DFT results

* tetragonal OsO4 (I-42m, #121), under 1 GPa: rev-vdW-DF2 electron effective mass 1.84 m_e
* orthorhombic Cd2MnPN4 (Amm2, #38), using the Zn2MnPN4 cell parameters: DFT-PBEsol magnetic moment 0.00 Bohr magnetons per atom
* orthorhombic Sc2MnNi2 (Immm, #71): DFT-r2SCAN (remark: not the ground state) V/N 16.2 Å^3/atom
* trigonal ordered WS0.5Se0.5Te (P3m1, #156): N12-SX (remark: doubtful) theoretical Eg^dir 0.627 eV
* trigonal AgAuNiSn (P3m1, #156), under 2.5 GPa: DFT-r2SCAN a 3.111 Å, c-axis length 8.181 Å, mass density 11.68 g/cm3, mean distance to the closest neighbouring atom 2.632 Å, shortest bond length from Sn to its first coordination sphere 2.514 Å, distance from tin to the furthest atom in its first coordination sphere 2.514 Å
* BaY2S2 (I4/mmm): DFT-HSE06 theoretical Eg 0.00 eV
* trigonal Ti2ZrSe5Te (P3m1, #156): MACE-MPA-0 (machine-learned potential) (remark: doubtful: it includes the strain energy of another functional's geometry) formation energy per atom -1.11 eV per atom
* NiIr7 (I4/mmm), on the lattice of NiCu7: LAK N(E) within ~0.2 eV of EF 0.826 states/eV per atom
* tetragonal Sr2Mn2OSe2F2 (I4/mmm, #139), FM: DFT-r2SCAN formation energy per atom -2.57 eV per atom
* cubic Mo3Hg (Pm-3n, #223): HISS N(E) within ~0.2 eV of EF 0.338 states/eV per atom
* S (Pnnm), +1.5% biaxial strain in the (001) plane: rev-vdW-DF2 theoretical Eg 2.02 eV [experiment: unstrained S (native sulfur, Fddd): band gap 2.6 eV (approximate)]
* Y5Ti3N8 (R-3m): DFT (LDA) N(E) within ~0.4 eV of EF 0.279 states/eV per atom
* tetragonal NiAgGa4 (P4/mmm, #123), uniaxial strain ε = -2% along [001]: PET-OMat-S (machine-learned potential) V/N 17.6 Å^3/atom
* ZnMgSe2 (Cm), Pm order: DFT-PBEsol energy relative to the Pmc21 ordering 6.325 meV per atom
* monoclinic NaGaAs (C2/m, #12): DFT-r2SCAN mean distance d_avg of the 4 nearest atoms from the Ga site 2.547 Å
* cubic Ir7Hg (Fm-3m, #225), (111) plane strained biaxially by -1.5%: DFT (LDA) N(E) within ~0.2 eV of EF 1.033 states/eV per atom
* CrPt4 (P-1), -3.6% biaxial strain in the (100) plane: PBEsol+DMFT maximum PM-phase persistent d-shell moment 2.350 μ_B, largest instantaneous d-electron local moment 2.985 μ_B
* BrI (Cmcm): DFT (LDA) theoretical Eg^dir 1.485 eV
* CSe2 (Cmce), at 6 GPa: r2SCAN+rVV10 V/N 20.9 Å^3/atom
* tetragonal Ir3Rh5 (P4/mmm, #123): WC N(E) within ~0.2 eV of EF 1.119 states/eV per atom
* Hg2PoTe (P4/mmm), +3% uniaxial strain along [110], other dimensions held: PET-MAD-S 1.6 (machine-learned potential) (remark: without LO-TO splitting) top zone-centre optical mode 110 cm⁻¹
* tetragonal LaMnAl6 (P4/mmm, #123), (001)-layered antiferromagnetic order: MS-B86bl magnetic moment 0.00 Bohr magnetons per atom
* C2INO (P-1): r2SCAN+rVV10 harmonic mean of the directional hole effective masses 1.734 m_e
* monoclinic GeAsS3 (C2/m, #12): GW (G₀W₀@PBE) theoretical Eg 2.29 eV